PtSnO4 (I41md), holes by HSE06+SOC → Seebeck coefficient at 600 K (doping 1e+18 per cm³) 792 μV/K, Seebeck coefficient at 600 K (doping 1e+19 per cm³) 594 μV/K, Seebeck coefficient at 600 K (doping 1e+20 per cm³) 396 μV/K, Seebeck coefficient at 600 K (doping 1e+21 per cm³) 200 μV/K
YMgInS₄ (No. 74), p-type conduction by r²SCAN+SOC (remark: The undoped crystal's own electrons and holes change the coefficient by 10 μV/K or more up to 10¹⁸ per cm³ at 900 K, and the second set's often at heavier doping and lower temperature too. Those values hang on the gap, and on giving electrons and holes the same relaxation time. r2SCAN usually makes a gap too narrow. HSE06 gives these bands a gap of 1.69 eV) → Seebeck coefficient at 600 K (doping 1e+18 per cm³) 701 μV/K, Seebeck coefficient at 600 K (doping 1e+19 per cm³) 503 μV/K, Seebeck coefficient at 600 K (doping 1e+20 per cm³) 309 μV/K, Seebeck coefficient at 600 K (doping 1e+21 per cm³) 138 μV/K
Ba3SrNb2O9 (P-3m1), holes by r²SCAN+SOC → Seebeck coefficient at 600 K (doping 1e+18 per cm³) 834 μV/K, Seebeck coefficient at 600 K (doping 1e+19 per cm³) 636 μV/K, Seebeck coefficient at 600 K (doping 1e+20 per cm³) 438 μV/K, Seebeck coefficient at 600 K (doping 1e+21 per cm³) 242 μV/K
Ba₂MgBi₂ (No. 72), p-type conduction by r²SCAN+SOC (remark: The undoped crystal's own electrons and holes change the coefficient by 10 μV/K or more up to 10¹⁸ per cm³ at 600 K and up to 10¹⁹ at 900 K, and the second set's often at heavier doping and lower temperature too. Those values hang on the gap, and on giving electrons and holes the same relaxation time. r2SCAN usually makes a gap too narrow. HSE06 gives these bands a gap of 0.51 eV) → Seebeck coefficient at 600 K (doping 1e+18 per cm³) 242 μV/K, Seebeck coefficient at 600 K (doping 1e+19 per cm³) 357 μV/K, Seebeck coefficient at 600 K (doping 1e+20 per cm³) 191 μV/K, Seebeck coefficient at 600 K (doping 1e+21 per cm³) 64 μV/K
Rb₄CaBr₆ (No. 167), electrons in the conduction band by r²SCAN+SOC → Seebeck coefficient at 600 K (doping 1e+18 per cm³) -459 μV/K, Seebeck coefficient at 600 K (doping 1e+19 per cm³) -264 μV/K, Seebeck coefficient at 600 K (doping 1e+20 per cm³) -100 μV/K
BaMgTe₂O₇ (No. 40), p-type conduction by r²SCAN+SOC → Seebeck coefficient at 600 K (doping 1e+18 per cm³) 714 μV/K, Seebeck coefficient at 600 K (doping 1e+19 per cm³) 515 μV/K, Seebeck coefficient at 600 K (doping 1e+20 per cm³) 317 μV/K, Seebeck coefficient at 600 K (doping 1e+21 per cm³) 123 μV/K
PbTi₃O₇ (No. 11), electrons in the conduction band by r²SCAN+SOC → Seebeck coefficient at 600 K (doping 1e+18 per cm³) -758 μV/K, Seebeck coefficient at 600 K (doping 1e+19 per cm³) -560 μV/K, Seebeck coefficient at 600 K (doping 1e+20 per cm³) -362 μV/K, Seebeck coefficient at 600 K (doping 1e+21 per cm³) -165 μV/K
WS2 (P-6m2), electrons by r²SCAN+SOC (remark: The undoped crystal's own electrons and holes change the coefficient by 10 μV/K or more up to 10¹⁸ per cm³ at 900 K, and the second set's often at heavier doping and lower temperature too. Those values hang on the gap, and on giving electrons and holes the same relaxation time. r2SCAN usually makes a gap too narrow. HSE06 gives these bands a gap of 1.59 eV) → Seebeck coefficient at 600 K (doping 1e+18 per cm³) -686 μV/K, Seebeck coefficient at 600 K (doping 1e+19 per cm³) -489 μV/K, Seebeck coefficient at 600 K (doping 1e+20 per cm³) -296 μV/K, Seebeck coefficient at 600 K (doping 1e+21 per cm³) -133 μV/K
Cs₃CdBr₅ (No. 140), p-type conduction by r²SCAN+SOC (remark: The holes are so heavy that they may hop rather than move in bands, which the calculation assumes) → Seebeck coefficient at 600 K (doping 1e+18 per cm³) 765 μV/K, Seebeck coefficient at 600 K (doping 1e+19 per cm³) 567 μV/K, Seebeck coefficient at 600 K (doping 1e+20 per cm³) 368 μV/K, Seebeck coefficient at 600 K (doping 1e+21 per cm³) 163 μV/K
ZnZrNb2O8 (P2), holes by HSE06+SOC → Seebeck coefficient at 600 K (doping 1e+18 per cm³) 789 μV/K, Seebeck coefficient at 600 K (doping 1e+19 per cm³) 591 μV/K, Seebeck coefficient at 600 K (doping 1e+20 per cm³) 393 μV/K, Seebeck coefficient at 600 K (doping 1e+21 per cm³) 198 μV/K
Al₃AsTe₃ (No. 8), electrons in the conduction band by HSE06+SOC → Seebeck coefficient at 600 K (doping 1e+18 per cm³) -570 μV/K, Seebeck coefficient at 600 K (doping 1e+19 per cm³) -374 μV/K, Seebeck coefficient at 600 K (doping 1e+20 per cm³) -192 μV/K, Seebeck coefficient at 600 K (doping 1e+21 per cm³) -72 μV/K
Ag2SnSiTe4 (Fmm2), electrons by r²SCAN+SOC (remark: The undoped crystal's own electrons and holes change the coefficient by 10 μV/K or more up to 10¹⁸ per cm³ at 600 K and up to 10¹⁹ at 900 K, and the second set's often at heavier doping and lower temperature too. Those values hang on the gap, and on giving electrons and holes the same relaxation time. r2SCAN usually makes a gap too narrow. HSE06 gives these bands a gap of 0.70 eV) → Seebeck coefficient at 600 K (doping 1e+18 per cm³) -313 μV/K, Seebeck coefficient at 600 K (doping 1e+19 per cm³) -224 μV/K, Seebeck coefficient at 600 K (doping 1e+20 per cm³) -123 μV/K, Seebeck coefficient at 600 K (doping 1e+21 per cm³) -102 μV/K